DFT results

With PET-MAD-S 1.6 (machine-learned potential), we obtain for InScN2 (P4/mmm) a lowest zone-center optical phonon frequency (negative if imaginary) of 169.5 cm^-1.